{"formula": "GdTiMoN4", "sg": "C2/m", "xc": "r2SCAN", "magnetization M [μB per atom]": 0.98}
{"formula": "Zr5Sn", "sg": "P-62m", "xc": "r2SCAN", "magnetization M [μB per atom]": 0.00}
{"formula": "Cs2AgFeF6", "sg": "Fm-3m", "xc": "r2SCAN+U", "magnetization M [μB per atom]": 0.00}
{"formula": "Rb2AuSb", "sg": "Cmcm", "xc": "r2SCAN+rVV10", "magnetization M [μB per atom]": 0.00}